[r2SCAN+rVV10] a-SiBCN (8 at.% H, Si₂₈B₂₄N₅₄C₈H₁₀ supercell), one H2 molecule, lowest-energy solute site in one amorphous cell, centred 2.82 Å from the nearest atom of the solute-free host, minimum solute–host separation r(H–H) = 2.68 Å (remark: not checked against measurements; the glass is a bond-switching model; for the intact gas, which may also react with the glass): gas insertion energy E_ins (w.r.t. the free gas, negative for binding) = -0.18 eV, ZPE term in the dissolution energy = 0.05 eV
[rev-vdW-DF2 on r2SCAN+rVV10 geometries] amorphous phase of HfSiO₄, one Ne atom, most stable site in a single supercell, center 3.04 Å from the nearest unperturbed host atom, shortest guest–host distance d(Ne–O) = 3.05 Å (remark: not checked against measurements; a learned potential made the glass): gas insertion energy E_ins (w.r.t. the free gas, negative for binding) = -0.12 eV
[r2SCAN+rVV10] amorphous phase of Nb₂O₅, one Ar atom, most stable site in a single supercell, center 2.72 Å from the nearest unperturbed host atom, shortest guest–host distance d(Ar–O) = 2.87 Å (remark: not checked against measurements; a learned potential made the glass): gas insertion energy E_ins (w.r.t. the free gas, negative for binding) = 0.07 eV, ZPE term in the dissolution energy = 0.02 eV
[PBEsol on rescaled r2SCAN geometries] tantalum silicide (TaSi₂) in P6₂22, F interstitial (Fᵢ), preferred site, F from HF with H₂ evolution (remark: not checked against measurements): E_sol (no ZPE) = 3.85 eV, heat of solution with the ZPE correction calculated in r2SCAN = 3.81 eV
[HSE06 on r2SCAN geometries] single interstitial Al atom in a-La₂Si₂O₇, +2 charge state, Fermi level at the middle of the gap, averaged over supercells using the most stable site in each (remark: not checked against measurements; a learned potential made the glass; charge or spin leaves the guest in some cells): solution energy relative to a free Al atom = -4.96 eV
[PBEsol on r2SCAN geometries] one extra Ga atom in phosphosilicate glass whose P:Si atomic ratio is 1:8, +3 charge state, Fermi level at the middle of the gap, averaged over supercells using the most stable site in each (remark: not checked against measurements; the glass is a bond-switching model): solution energy relative to bulk Ga = 5.07 eV, solution energy relative to a free Ga atom = 2.00 eV
[r2SCAN on r2SCAN+rVV10 geometries] amorphous hydrogenated silicon carbonitride (a-SiCN:H) containing 21 at.% hydrogen (Si₄₆N₃₂C₂₆H₂₈ model), one Xe atom, most stable site in a single supercell, center 1.7 Å from the nearest unperturbed host atom, shortest guest–host distance d(Xe–H) = 2.56 Å (remark: not checked against measurements; the glass is a bond-switching model; bonds of the glass change; counted from a lower form of the glass): gas insertion energy E_ins (w.r.t. the free gas, negative for binding) = 0.22 eV
[PBEsol on r2SCAN geometries] an extra Be atom in amorphous Si3N4, charge +2, Fermi level at mid-gap, mean over cells' lowest sites (remark: not checked against measurements; a learned potential made the glass; the guest binds to a flaw of the glass in some cells): solution energy relative to bulk Be = -0.41 eV, solution energy relative to a free Be atom = -4.39 eV
[rev-vdW-DF2 on r2SCAN+rVV10 geometries] amorphous phase of AlN, one Ne atom, most stable site in a single supercell, center 2.47 Å from the nearest unperturbed host atom, shortest guest–host distance d(Ne–Al) = 2.52 Å (remark: not checked against measurements; a learned potential made the glass): gas insertion energy E_ins (w.r.t. the free gas, negative for binding) = 0.58 eV
[PBEsol on rescaled r2SCAN geometries] Ni3Si in Pm-3m, C trapped at a vacancy of Si, C next to 4 Ni, including the vacancy's formation, C taken from diamond, removed Si referred to the pure element (remark: not checked against measurements): E_sol (no ZPE) = 4.65 eV
[PBEsol on r2SCAN geometries] titanium silicide (TiSi₂) in Fddd, Ru substituting for Ti (RuTi) (remark: not checked against measurements): solution energy of Ru relative to bulk Ru and bulk Ti = 0.40 eV
[DFT (r2SCAN)] palladium silicide (Pd₂Si) in P6̄2m, O interstitial (Oᵢ), lowest-energy site, O coordinated by 2 Si, host Si pushed off lattice sites, relative to O₂ gas (remark: not checked against measurements): E_sol (no ZPE) = -0.58 eV, E_sol (with ZPE) = -0.56 eV
[RPBE on rescaled r2SCAN geometries] cobalt silicide (CoSi) in P2₁3, bound F–vacancy pair, with the vacancy on the Si site,, 6 Co and 3 Si around F, counting Si vacancy formation relative to pure Si, F supplied by HF with loss of H₂ (remark: not checked against measurements): E_sol (no ZPE) = 5.01 eV, heat of solution with the ZPE correction calculated in r2SCAN = 4.93 eV
[DFT (r2SCAN)] an extra Mo atom in amorphous SiBCN with 8% H, charge +2, Fermi level at mid-gap, mean over cells' lowest sites (remark: not checked against measurements; the glass is a bond-switching model; charge or spin leaves the guest in some cells; the guest binds to a flaw of the glass in some cells; the glass settled further in some cells): solution energy relative to bulk Mo = 2.22 eV, solution energy relative to a free Mo atom = -3.40 eV
[r2SCAN on r2SCAN+rVV10 geometries] hydrogen-free a-SiOC containing 9 at.% carbon (Si₄₂C₁₀O₆₄ cell), one CH4 molecule, most stable site in a single supercell, center 3.34 Å from the nearest unperturbed host atom, shortest guest–host distance d(H–O) = 2.77 Å (remark: not checked against measurements; the glass is a bond-switching model): gas insertion energy E_ins (w.r.t. the free gas, negative for binding) = -0.10 eV
[PBEsol on rescaled RPBE geometries] Ni in Fm-3m, interstitial F, ferromagnetic, most stable site, F next to 4 Ni, F taken from F2 gas (remark: not checked against measurements): E_sol (no ZPE) = 1.86 eV, heat of solution with the ZPE correction calculated in RPBE = 1.91 eV